## freestanding (110)-oriented monoclinic HfO2 (P21/c) thin film with a thickness of 4 cation layers, bare
r²SCAN+rVV10 results
remark: not checked against measurements
interlayer spacing between cation layers 1 and 2 (numbered from the surface, averaged over both faces): 1.183 Å
interlayer spacing between cation layers 2 and 3 (numbered from the surface, averaged over both faces): 2.404 Å

## free-standing (011) slab of polar orthorhombic (Pca21) Hf0.5Zr0.5O2 with 4 cation layers, polar axis c, Hf and Zr in alternate planes, 1×2 cell, with 1 × (O²⁻ added on the positive face and O²⁻ taken off on the negative face) per 75 Å² cell, faces named by its polarization as cut
r²SCAN+rVV10 results
remark: not checked against measurements; the film left that phase as it relaxed, and what it became depends on the search
cation sublattice layer spacing L1–L2 (L1 at the positive face of the polarization P): 1.017 Å
cation sublattice layer spacing L2–L3 (L1 at the positive face of the polarization P): 2.477 Å
cation sublattice layer spacing L3–L4 (L1 at the positive face of the polarization P): 1.333 Å

## freestanding (010)-oriented monoclinic ZrO2 (P21/c) thin film with a thickness of 6 cation layers, at +3% biaxial strain, bare
r²SCAN+rVV10 results
remark: not checked against measurements
interlayer spacing between cation layers 1 and 2 (numbered from the surface, averaged over both faces): 2.386 Å
interlayer spacing between cation layers 2 and 3 (numbered from the surface, averaged over both faces): 2.677 Å
interlayer spacing between cation layers 3 and 4 (numbered from the surface, averaged over both faces): 2.566 Å